| formula | symmetry | system | functional | remark | result |
|---|---|---|---|---|---|
| CH2* → CH* + H* on the N-terminated ε-TaN(10-11) surface | - | - | rev-vdW-DF2 | not checked against measurements | reaction energy for separately adsorbed reactants and products -0.75 eV |
| Al/F co-substituted tetragonal ZrO2 of space group P42/nmc, with Al on 6.25% of cation sites and F on 3.12% of anion sites | - | unstressed, disorder represented by a single Zr30Al2O62F2 quasirandom cell | r2SCAN+rVV10 | - | ECN(F) 1.8; average length of bonds to F 2.061 Å |
| Mg-doped polar orthorhombic ZrO2 (Pca2₁) with Mg on 3.12% of cation sites and charge-compensating vacancies on 1.56% of O sites | - | (111) film, -1% biaxial strain, Zr31MgO63 SQS cell, single domain, axis 1 = long axis, axis 3 ∥ P (fluorite reference) | LDA | not checked against measurements | elastic constant C11 402 GPa; elastic constant C22 388 GPa; elastic constant C33 372 GPa; elastic constant C23 135 GPa; elastic constant C13 135 GPa; elastic constant C12 171 GPa |
| N-doped amorphous In-Zn-O (one N_O, In:Zn = 1:1) | - | on the site of a host O formerly bound to In (2.08 Å), In (2.09 Å), In (2.26 Å) and In (2.33 Å) | HSE06 | a learned potential made the glass; not checked against measurements, and a related check on crystals missed; a single hole may be bound too weakly; one site in one model; includes a lasting rearrangement of the glass | charge-state transition level (0/-) under the CBM 0.67 eV; charge-state transition level (0/-) referenced to the VBM 1.27 eV |
| 4L-MoSe2 in the AbA-BcB-CbC-BaB configuration | - | stacking sequence read from the bottom up, capital letters denote anions | r2SCAN+rVV10 | not checked against measurements | proportion of the conduction-band-edge state localised in layer 1 from the bottom 19 %; proportion of the conduction-band-edge state localised in layer 2 from the bottom 38 %; proportion of the conduction-band-edge state localised in layer 3 from the bottom 34 %; proportion of the conduction-band-edge state localised in layer 4 from the bottom 9 % |
| Ti-doped t-HfO2 (P42/nmc, 12.5% Ti on cation sites) | - | polar-phase (001) in-plane lattice, ε∥ = -2%, this phase in its lowest-energy epitaxial orientation, single quasirandom Hf28Ti4O64 supercell | r2SCAN+rVV10 | not checked against measurements; the tetragonal cell is distorted, and is tetragonal only on average | pseudocubic lattice parameter, shortest axis 4.878 Å; middle pseudocubic lattice parameter 5.108 Å; length of the longest pseudocubic cell edge 5.263 Å |
| wurtzite AlN co-doped with Mg (12.5% of cation sites) and W (4.17% of cation sites) | - | no applied stress, one SQS realization with cell contents Al40Mg6W2N48, uniformly poled (one domain) | LDA | not checked against measurements | elastic constant C11 346 GPa; elastic constant C12 138 GPa; elastic constant C13 115 GPa; elastic constant C33 276 GPa; elastic constant C44 103 GPa |
| bilayer van der Waals heterostructure of WS2 on MoS2 with parallel alignment and AbA CaC stacking order | - | stacking read from the bottom up, capitals denote anions, lattice-matched by strain, electrostatically doped in a symmetric double-gate geometry, carrier temperature 300 K, ions clamped | rev-vdW-DF2 | not checked against measurements | ΔFel relative to AbA BcB stacking (nh = 3×10¹³ cm⁻²) -0.78 meV per unit cell; ΔFel relative to AbA BcB stacking (nh = 1×10¹³ cm⁻²) -0.91 meV per unit cell; ΔFel relative to AbA BcB stacking (nh = 0.3×10¹³ cm⁻²) -0.97 meV per unit cell; electronic free energy relative to AbA BcB stacking with no carriers -0.99 meV per unit cell; electronic free energy measured from the AbA BcB registry at an n-type carrier density of 0.3×10¹³ cm⁻² -0.85 meV per unit cell; electronic free energy measured from the AbA BcB registry at an n-type carrier density of 1×10¹³ cm⁻² -0.56 meV per unit cell |
| wurtzite AlN co-doped with Mg (16.7% of cation sites) and Zr (16.7% of cation sites) | - | (0001) layer biaxially strained by +3%, one Al32Mg8Zr8N48 quasirandom cell, no configurational averaging | PBEsol | the same calculation in r2SCAN+rVV10 missed its lab check | electronic dielectric constant in the basal plane 5.47; εzz^∞ (z ∥ c) 5.82 |
| an isolated pair of neutral Ge and Sr atoms | - | lowest electronic state found, head-on collision, by centre-of-mass energy | scalar-relativistic Hartree-Fock | not checked against measurements | r_min(E = 1 eV) 2.322 Å; r_min(E = 3 eV) 2.138 Å; r_min(E = 10 eV) 1.766 Å; r_min(E = 30 eV) 1.432 Å; r_min(E = 100 eV) 1.109 Å; r_min(E = 300 eV) 0.841 Å |
| aqueous equilibrium [FeCl3(H2O)2]⁻ ⇌ [FeCl3(OH)]²⁻ + H2O + H⁺ | - | - | r2SCAN-D4/SMD//B3LYP-D4 with no outer waters and a literature proton hydration energy | the same calculation in ωB97M-V/SMD missed its lab check; the method's mean absolute error on like measurements is 4.0 log units | −log₁₀ Ka (T = 25 °C) 11.0 |
| adsorbed layer of CH3 on Si-terminated CoSi2(111) | - | surface cell area 1.12 nm² | RPBE//rev-vdW-DF2 | not checked against measurements; the surface itself rearranges; the thin slab's top layer has slid | mean energy of adsorption per adsorbed species at 8.1 nm⁻² (more negative = stronger binding, zero = unbound) -1.95 eV; mean energy of adsorption per adsorbed species at 9.0 nm⁻² (more negative = stronger binding, zero = unbound) -1.69 eV; mean energy of adsorption per adsorbed species at 9.9 nm⁻² (more negative = stronger binding, zero = unbound) -1.48 eV |
| Sb(NMe2)3 adsorbed on hydroxylated α-Al2O3(0001), with 15.3 bridging OH per nm² | - | coverage 0.73 per nm², intact | r2SCAN+rVV10 | - | surface deformation energy 0.05 eV; deformation energy of the adsorbate 0.21 eV; adsorbate-surface interaction energy E_int at the adsorbed geometry -1.11 eV; nonlocal dispersion component of E_ads -0.56 eV |
| first intermediate in the aqueous oxidation of the Ge-Sn bond of GeF3-SnH3 (a cluster model of GeSn) by H2O2 | - | 3 further explicit waters, etchant at 1 mol/L, multistep oxidation; at this point: with the bond whole | B3LYP-D4/C-PCM | - | length of the Ge–Sn bond to the leaving group 2.933 Å |
| wurtzite-phase AlN in which 25% of the cations are replaced by magnesium and 25% by hafnium, with every second basal cation layer left undoped | - | Al24Mg12Hf12N48 supercell, zero stress | PBEsol | the same calculation in r2SCAN+rVV10 missed its lab check | electronic dielectric constant in the basal plane 5.62; εzz^∞ (z ∥ c) 5.94 |
| In-Ga-Zn oxide (amorphous, 10:1:1 metal atomic ratio) | - | O atom (bonded to 4 In; 3.21 Å from the defect) at an O vacancy (charge 0; the missing O was bonded to 3 In; nearest metals In at 1.9 Å, In at 2.0 Å, In at 2.3 Å, In at 3.5 Å and In at 3.8 Å) | r2SCAN | not checked against measurements; a learned potential made the glass; it may ionize in a larger cell; with the core hole its sign may differ | initial-state chemical shift of the O 1s binding energy from its mean in the defect-free film 0.20 eV; initial-state oxygen 1s core-electron binding energy minus that of the same atom without the defect 0.07 eV |
| gaseous TaMe2 | - | name: dimethyltantalum | ωB97M-V//ωB97X-D3(BJ) | - | Ta 5d character of the orbital vacated on vertical ionization 50 %; Ta 6s character of the orbital vacated on vertical ionization 46 %; root-mean-square radius of the orbital emptied on vertical ionisation 1.7 Å |
| MoC (molybdenum monocarbide) | P-6m2 | H bound to the C vacancy, hydrogen with 6 Mo and 8 C in its coordination shell | r2SCAN | rough, from a coarse k-mesh | relaxation volume -0.1 Å³ |
| InGaZnO4 (amorphous, low density, 5.24 g/cm³) | - | hydroxyl's H at an O vacancy holding two H (charge +2) | HSE06 on r2SCAN geometries | such values missed their lab check, which had only other elements; a learned potential made the glass; some sites include a lasting rearrangement of the glass | absolute ²H quadrupole coupling constant C_Q, averaged over 8 sites 0.264 MHz; smallest absolute ²H quadrupole coupling constant C_Q among 8 sites 0.181 MHz; highest absolute value of C_Q(²H) across 8 sites 0.312 MHz; variability (1 SD) in the magnitude of the ²H QCC (C_Q) across 8 sites 0.046 MHz |
| the aqueous cleavage of the Si-Si bond of SiF3-SiH3 (a cluster model of silicon) by HF2⁻ | - | 3 further explicit waters, etchant at 1 mol/L, associative path | ωB97M-V/SMD//B3LYP-D4 | this method missed its lab check; the change with temperature is unreliable | ΔG‡ at 80 °C (maximum rise in G from the reactants or any prior minimum) 59.4 kJ/mol; log10 of the Eyring rate constant per bond (s⁻¹) at 80 °C and 1 M etchant 4.1 |
| zinc-blende InSb | F-43m | Cl on Sb's site | HSE06 | - | r_min(Cl–In), charge state q = +2 2.82 Å; off-center displacement of Cl (charge state +2) 0.37 Å |
| the aqueous half-reaction [Mn(OH)2(H2O)4]⁺ + e⁻ ⇌ [Mn(OH)2(H2O)3] + H2O | - | - | PBE0-D3(BJ)/SMD//B3LYP-D4 with no outer waters and a literature proton hydration energy | the same calculation in ωB97M-V/SMD missed its lab check; the method's mean absolute error on like measurements is 0.38 V | standard reduction potential vs. SHE 0.33 V |
| wurtzite aluminium nitride | P6_3mc | arsenic substituting for aluminum (As_Al), neutral defect, directionally averaged | PBEsol (partly with r2SCAN force constants) + T-matrix and Boltzmann transport | the same calculation in r2SCAN missed its lab check | concentration of defects at which the phonon thermal conductivity at 300 K falls by 10% 2.2e+18 per cm³; concentration of defects at which the phonon thermal conductivity at 300 K falls by 50% 4e+19 per cm³ |
| Mo substituting for one Si atom in the outermost atomic layer of Si-terminated ZrSi2(021) | - | axes c < a < b | BEEF-vdW on rescaled rev-vdW-DF2 geometries | the same calculation in rev-vdW-DF2 missed its lab check on pure metals | ΔE_sub (Mo from Mo(s), Si to Si(s)) 2.56 eV; ΔE_seg (this site minus the equivalent site at 5.6 Å depth) 0.61 eV |
| amorphous SiO2 with 4.1 OH per nm² | - | reaction O-H* + Hf(NMe2)4 → O-Hf(NMe2)3* + HNMe2 (Hf(NMe2)4 = tetrakis(dimethylamido)hafnium) at a full inhibitor layer of butylphosphonic acid (bound by BuPO3H2 + OH* → PC4H10O3* + H2O; 3.4 per nm²), less one molecule per cell,, 1.45 nm² cell, gas at 10 Pa | transition-state theory on ωB97M-V//r2SCAN+rVV10 | not checked against measurements; a higher saddle may lie on the way; an unconfirmed saddle; one patch of a glass that a learned potential made; the slab has a lower form; with estimated vibrations | lg(k/s⁻¹) for the reaction starting from the adsorbed state, 250 °C 10.8 |
| the aqueous cleavage of the Si-O bond of Si(OH)2-O in the ring Si(OH)2O(Si(OH)2O) (a cluster model of strained SiO2) by OH⁻ | - | 3 further explicit waters, etchant at 1 mol/L, an alternative to the lowest path found, associative path | ωB97M-V/SMD//B3LYP-D4 | this method missed its lab check | ΔG‡ at 25 °C (maximum rise in G from the reactants or any prior minimum) 47.0 kJ/mol |
| C (carbon) | Fd-3m | Tl_C at the (111) CTB, charge state -1 | PBEsol on r2SCAN geometries | not checked against measurements | ΔE_seg (site adjacent to the fault plane, nearest position, negative = segregation favored) -0.607 eV |
| monoclinic (P21/c) ZrO2 with La on 12.5% of the cation sites and compensating vacancies on 3.12% of the O sites, with the dopants filling adjacent cation planes in turn, normal to the polar phase's a axis | - | Zr28La4O62 supercell, zero stress | r2SCAN | not checked against measurements | mean electronic dielectric constant 4.77 |
| aqueous cleavage of the Zr-O bond of Zr(OH)3-OSi(OH)3 (a cluster model of a silicate of Zr) by water | - | +3 explicit H2O, pure H2O, hydrolysis | ωB97M-V/C-PCM//B3LYP-D4 | this method missed its lab check; the metal has fewer neighbors than in many solids, so may react far more easily than its film; the metal may hold too few waters; ωB97M-V's barriers on metals are below measured ones; forms with a further bridge, which can be much lower, were left out | ΔG‡ at 25 °C (maximum rise in G from the reactants or any prior minimum) 63.8 kJ/mol; log10(k_Eyring/s⁻¹) per bond at 25 °C in pure water 1.6 |
| a 4-atom Zn cluster on Si(111), with one H on each top Si atom | - | unreacted with the surface | r2SCAN+rVV10 | this method missed its lab check | energy of the heaped or upright form less the flat-lying form -0.36 eV |
| In-Ga-Zn oxide (amorphous, 3:1:2 metal atomic ratio) | - | O atom (neighbours Ga at 1.83 Å (which has 4 O), Ga at 2.02 Å (4 O), Zn at 2.12 Å (4 O), In at 2.14 Å (5 O); 1.69 Å from the defect) at an O vacancy (charge +2; the missing O was bonded to 1 In, 1 Ga and 2 Zn; nearest metals Ga at 1.9 Å, In at 2.4 Å, Zn at 2.4 Å, Zn at 2.9 Å and Zn at 3.0 Å) | r2SCAN | such values missed their lab check; a learned potential made the glass; includes a lasting rearrangement of the glass; the sign means little, as η is near 1 | NQCC C_Q for ¹⁷O -2.66 MHz; asymmetry parameter of the nuclear quadrupole interaction 0.84 |
| gas-phase ion-pair formation e⁻ + Zr(NH2)(NMe2)2 → Zr(NMe2)2⁺ + NH2⁻ + e⁻ | - | - | PBE0-D3(BJ)//ωB97X-D3(BJ) | not checked against measurements | thermochemical onset at 0 K 9.25 eV |